Within HSE06, O on N's site next to a vacancy of B in BN (F-43m) (in its lowest form at each charge) (remark: not checked against measurements) is found to have a relaxation volume (charge -1, Fermi level at the valence band top) of 1.1 Å³, a relaxation volume (charge -1, Fermi level at the conduction band bottom) of 0.6 Å³, a slope of the formation energy with tensile biaxial strain in the (001) plane (charge -1, Fermi level at the valence band top, minimum over orientations) of -75 meV/%, a slope of the formation energy with tensile biaxial strain in the (001) plane (charge -1, Fermi level at the valence band top, maximum over orientations) of -28 meV/%, a slope of the formation energy with tensile strain under uniaxial stress along [110] (charge -1, Fermi level at the valence band top, minimum over orientations) of -57 meV/% and a slope of the formation energy with tensile strain under uniaxial stress along [110] (charge -1, Fermi level at the valence band top, maximum over orientations) of 14 meV/%.

the aqueous cleavage of the Si-N bond of Si(NH2)2(OH)-NHSiH3 (a cluster model of silicon nitride) by NH2OH (by its O) (extra explicit waters: 3, etchant: 1 M, mechanism: associative) was studied in r2SCAN-D4/SMD//B3LYP-D4 (remark: this method missed its lab check; probably overstates the barrier, as another protonated group would leave first; ωB97M-V's Si-N barriers are far below those from measured etch rates), where its Gibbs energy barrier at 25 °C (largest rise from the reactants or any minimum reached first) equals 51.7 kJ/mol and its log10 of the Eyring rate per bond in s⁻¹ (25 °C, 1 mol/L of etchant) equals 3.7.

a single Mg_Si defect 2.5 Å beneath the Si-terminated t-WSi2(112) surface was studied in r2SCAN+rVV10 on rescaled rev-vdW-DF2 geometries (remark: the same calculation in rev-vdW-DF2 missed its lab check on pure metals), where its substitution energy (Mg taken from solid Mg, Si returned to solid Si) equals 1.43 eV and its segregation energy (from the like site 4.4 Å deep, negative if this site is favored) equals -0.04 eV.

Within r²SCAN, an O atom (bonded to 4 In; 3.03 Å from the defect) at an O vacancy holding one H (charge +1; as H on metal; the missing O was bonded to 2 In and 1 Ga; nearest metals Ga at 1.9 Å, In at 2.0 Å, In at 2.1 Å, Ga at 3.4 Å and In at 3.6 Å) in amorphous In-Ga oxide (In:Ga = 2:1) (remark: such values missed their lab check; a learned potential made the glass) is found to have a quadrupole coupling C_Q of ¹⁷O of 2.30 MHz and a field-gradient asymmetry η of 0.84.

Within one-shot HSE06 on r2SCAN+rVV10 orbitals and geometries, a freestanding (010)-oriented monoclinic ZrO2 (P21/c) thin film with a thickness of 6 cation layers (pristine surfaces, ε_biaxial = -1.5%) (remark: not checked against measurements; the k-mesh can miss a band edge) is found to have an ionisation energy (mean of both faces) of 9.01 eV, an electron affinity (mean of both faces) of 3.79 eV and a calculated band gap (counting any surface states) of 5.22 eV.

Within transition-state theory on rev-vdW-DF2 on r2SCAN+rVV10 geometries, one Ar atom in amorphous SiO2 with one OH group to six Si (modelled as Si36O75H6) (remark: not checked against measurements; the glass is a bond-switching model; uncertain by an order of magnitude or more; a real film may be far more permeable) is found to have a log10 of the permeability in mol/(m s Pa) (dilute gas, 25 °C, median over 5 cells) of -31.0, a log10 of the permeability in mol/(m s Pa) (dilute gas, 200 °C, median over 5 cells) of -24.8 and a log10 of the permeability in mol/(m s Pa) (dilute gas, 400 °C, median over 5 cells) of -21.6.

an isolated pair of neutral V and Se atoms (lowest electronic state found, spin-unrestricted) was studied in scalar-relativistic CCSD(T) (remark: unlike r2SCAN's), where its net number of unpaired spins (1 Å apart) equals 1 and its net number of unpaired spins (1.5 Å apart) equals 1.

Within r2SCAN with HSE06 band edges + a polaron self-interaction correction, a Gd_Zr center in ordered Hf0.5Zr0.5O2 (P2_1) (ordered phase of the alloy) (remark: a charge may not be stable; this method missed its lab check on levels) is found to have a zero phonon line (electron capture at charge 0) of 4.94 eV, a relaxation energy (electron capture at charge 0) of 1.05 eV, a mean phonon energy (electron capture at charge 0) of 51 meV, a lower bound on the Huang Rhys factor (electron capture at charge 0) of 20.6, a classical barrier to nonradiative capture (electron capture at charge 0) of 3.60 eV and an emission width at 300 K (electron capture at charge 0) of 0.63 eV.

Within HSE06, polar orthorhombic (Pca21) ZrO2 with N on 6.25% of the anion sites and compensating vacancies on 3.12% of the O sites (stress-free, Zr32O58N4 cell, single domain, axis 1 the long one and 3 along the polarization as counted from fluorite) (remark: not checked against measurements; the polar phase is strongly distorted; a more distorted form of the stress-free polar phase is lower) is found to have an elastic constant C44 of 76 GPa, an elastic constant C55 of 67 GPa and an elastic constant C66 of 95 GPa.

Within r2SCAN+rVV10, the band of the antisymmetric Si-H stretch of SiH3 bonded to Si (one mode per cell) at the reacting site after the step SiH4(g) → SiH3* + H* (at the two atoms of one dimer (bare Si and bare Si)) on clean Si0.25Ge0.75(001)-2×1 (simulation cell of 2.5 nm²) (remark: not checked against measurements; this method's intensities are noisy on Si and Ge, and weak ones by twofold or more; the product may have lower forms) is found to have an infrared intensity (per cell, field normal to the surface) of 0.5 km/mol.

Within r2SCAN on r2SCAN+rVV10 cells, amorphous-phase Sc2O3 (remark: a learned potential made the glass) is found to have a calculated gap with tail states of 4.35 eV.

the Ar + Kr system (two neutral atoms in free space) (lowest electronic state found, relative to the separated-atom limit) was studied in scalar-relativistic LDA (remark: the same calculation in r2SCAN missed its lab check on noble gases' repulsion below 80 eV), where its interaction energy (1.1 Å apart) equals 91.04 eV, its interaction energy (1.2 Å apart) equals 62.96 eV, its interaction energy (1.3 Å apart) equals 45.28 eV, its interaction energy (1.4 Å apart) equals 33.92 eV, its interaction energy (1.5 Å apart) equals 25.54 eV and its interaction energy (1.6 Å apart) equals 18.97 eV.

A Ga atom (neighbours O at 1.87, 1.91, 1.91 and 2.00 Å; H at 1.74 Å; nearest metal Ga at 2.86 Å; 1.74 Å from the defect) at an O vacancy holding one H (charge +1; as H on metal; the missing O was bonded to 3 Ga; nearest metals Ga at 1.8 Å, Ga at 1.9 Å, Ga at 2.4 Å, Ga at 3.3 Å and Ga at 3.6 Å) in Ga2O3 in the amorphous phase was studied in r²SCAN (remark: not checked against measurements; a learned potential made the glass; without the cell's charged background, about 0.2 eV higher per unit of positive charge; with the core hole its sign may differ), where its initial-state Ga 1s binding-energy shift (relative to its element's mean in the defect-free film) equals 0.53 eV and its initial-state Ga 1s binding-energy shift (relative to the same atom without the defect) equals 0.67 eV.

An O atom (neighbours Zn at 1.93 Å (which has 4 O), In at 2.10 Å (5 O), In at 2.11 Å (4 O); 2.45 Å from the defect) at interstitial H (charge -1; as H on metal; nearest metals Zn at 1.7 Å, In at 2.0 Å, Zn at 2.7 Å, In at 2.8 Å and In at 3.2 Å) in amorphous In-Zn oxide (In:Zn = 2:1) was studied in r²SCAN (remark: not checked against measurements; a learned potential made the glass; usually not the lowest form at this charge; without the cell's charged background, about 0.2 eV higher per unit of positive charge; with the core hole its sign may differ), where its initial-state O 1s binding-energy shift (relative to its element's mean in the defect-free film) equals -0.31 eV and its initial-state O 1s binding-energy shift (relative to the same atom without the defect) equals -0.60 eV.

P42/mnm SnO2 with [Br_O] = 1.1×10²¹ cm⁻³ (2.08% of O sites) (periodic array of neutral dopants, at the undoped r2SCAN lattice, site symmetry m) was studied in r²SCAN (remark: not checked against measurements; another form is close in energy, and other methods may prefer it), where its mean nearest-neighbor distance of Br equals 2.460 Å, its shortest nearest-neighbor distance of Br equals 2.412 Å, its longest nearest-neighbor distance of Br equals 2.484 Å, its displacement of Br from the lattice site equals 0.46 Å, its mean nearest-neighbor distance of the replaced atom in the undoped host equals 2.064 Å and its mean linear lattice strain if the cell were freed equals 0.879 %.

Within r2SCAN on HSE06 geometries, W on In's site next to a vacancy of In in InGaZnO4 (P2/m) (Ga and Zn ordered in rows, charge +1, spin 1/2, on the In site with 6 O at a mean 2.19 Å and the In site with 6 O at a mean 2.19 Å, about C1 symmetry, nucleus: In with 6 O at 2.09 to 2.28 Å, 2.23 Å from the atom with the most spin) (remark: the isotropic part lacks core polarization) is found to have an isotropic ¹¹⁵In hyperfine coupling a of -78.0 MHz and an axial ¹¹⁵In hyperfine coupling b (A∥ = a + 2b) of -2.41 MHz.